- L10 NiFe (110) [P4/mmm], slab thickness = 7.1 Å: GGA-PBE average nearest-neighbour interatomic distance 2.477 angstrom, slab thickness d between the centres of the outermost atoms 5.320 angstrom, minimum distance between any two atoms 2.469 angstrom
- LuCoTeSe (11-20) [P3m1], slab thickness = 3.7 Å: PET-OMat-S (machine-learned potential) E_surf 0.34 J/m2